compound; system; functional; Ga kinetic energy perpendicular to the surface at 13.35 fs [eV]; Ga kinetic energy perpendicular to the surface at 26.7 fs [eV]; Ga kinetic energy perpendicular to the surface at 44.28 fs [eV]; Ga kinetic energy perpendicular to the surface at 60.37 fs [eV]; Ga kinetic energy perpendicular to the surface at 77.48 fs [eV]; Ga kinetic energy perpendicular to the surface at 99.28 fs [eV]
bare In0.5Ga0.5As(110); recoil ejection of Ga from the surface, kick 25° from the outward normal at a random open azimuth to the Ga atom, which has 3 Ga-As bonds to the surface and lies 0.84 Å below the highest atom, 1.46 nm² cell at 0 K, one trajectory after a recoil of 7.027 eV; r2SCAN molecular dynamics; 5.24; 4.15; 3.36; 3.02; 2.57; 2.04